Simulation summary

r2SCAN run on wurtzite GaN (P63mc), Mg on Ga's site next to interstitial H, charge 0, Cs symmetry, local vibrational mode: the highest of 4, mainly a stretch of N-H finished: harmonic frequency shift on replacing the defect's hydrogen with deuterium = -894.1 1/cm, harmonic frequency ratio r = ω(H)/ω(D) for deuterium substitution of the defect's hydrogen = 1.369, harmonic ¹⁴N → ¹⁵N isotope shift for an N atom 1.03 Å from the defect H atom = -7.1 1/cm
r2SCAN run on α-quartz O2Si (P3221, no. 154), C_Si-Al_Si complex, charge -1, C1 symmetry, local vibrational mode: the 2nd highest of 5, in a phonon gap (remark: its lab check passed, but had no case like this) finished: ¹²C→¹³C isotope shift of the harmonic frequency for the defect's C atom = -4.3 1/cm, Δω_harm (¹⁶O → ¹⁸O at an O site 1.43 Å from the defect C) = -9.5 1/cm
r2SCAN run on α-Al2O3 (R-3c, no. 167), H_i-Si_Al complex, charge -1, C3 symmetry, local vibrational mode: the 2nd highest of 2, a bend or wag of H across its bonds to Si and Al, 2-fold degenerate finished: harmonic frequency shift on replacing the defect's hydrogen with deuterium = -352.3 1/cm, harmonic frequency ratio r = ω(H)/ω(D) for deuterium substitution of the defect's hydrogen = 1.364
r2SCAN run on monoclinic HfO2 (P21/c, no. 14), point defect C_O, charge -2, at a 4-fold site of O, C1 symmetry, local vibrational mode: the only one (remark: its lab check passed, but had no case like this; may lie within the host's longitudinal optical band) finished: ¹²C→¹³C isotope shift of the harmonic frequency for the defect's C atom = -25.5 1/cm